DFT results

When Li in dilute solid solution in C2SiV5 [No. 140] is calculated with r2SCAN, the enthalpy of dissolution per Li atom is 1.44 eV, the E_sol(Li) at the solubility limit is 1.44 eV and the ΔV_rel(Li) is -1.4 Å3.
When Li in dilute solid solution in C2Mo5 [No. 15] is calculated with r2SCAN, the enthalpy of dissolution per Li atom is 0.80 eV, the E_sol(Li) at the solubility limit is 0.80 eV and the ΔV_rel(Li) is -1.8 Å3.
We ran r2SCAN on Li in dilute solid solution in Ru3W [No. 194] and found that its enthalpy of dissolution per Li atom is 1.02 eV, its E_sol(Li) at the solubility limit is 1.11 eV and its ΔV_rel(Li) is -1.1 Å3.
We ran r2SCAN on Li in dilute solid solution in N6ScTi4 [No. 63] and found that its enthalpy of dissolution per Li atom is -1.40 eV, its E_sol(Li) at the solubility limit is 0.67 eV and its ΔV_rel(Li) is -1.9 Å3.
We ran r2SCAN on a dilute Li solute in Zr2GeN [P63/mmc] and found that its enthalpy of dissolution per Li atom is -0.41 eV, its E_sol(Li) at the solubility limit is 0.09 eV and its ΔV_rel(Li) is -5.0 Å3.
When Li in dilute solid solution in AlC2Ta3 [No. 194] is calculated with r2SCAN, the enthalpy of dissolution per Li atom is 0.94 eV, the E_sol(Li) at the solubility limit is 1.01 eV and the ΔV_rel(Li) is 1.5 Å3.
When Li in dilute solid solution in NSi3Ta5 [No. 193] is calculated with r2SCAN, the enthalpy of dissolution per Li atom is -0.31 eV, the E_sol(Li) at the solubility limit is 1.00 eV and the ΔV_rel(Li) is -4.1 Å3.
When Li in dilute solid solution in AlC2Nb3 [No. 194] is calculated with r2SCAN, the enthalpy of dissolution per Li atom is 0.86 eV, the E_sol(Li) at the solubility limit is 0.86 eV and the ΔV_rel(Li) is 2.5 Å3.
We ran PBEsol on Li in dilute solid solution in SiTi2 [No. 140] and found that its enthalpy of dissolution per Li atom is 1.43 eV, its E_sol(Li) at the solubility limit is 1.43 eV and its ΔV_rel(Li) is 1.7 Å3.
We ran r2SCAN on a dilute Li solute in Nb2Mo2C3 [C2/m] and found that its enthalpy of dissolution per Li atom is 0.46 eV, its E_sol(Li) at the solubility limit is 0.46 eV and its ΔV_rel(Li) is -3.4 Å3.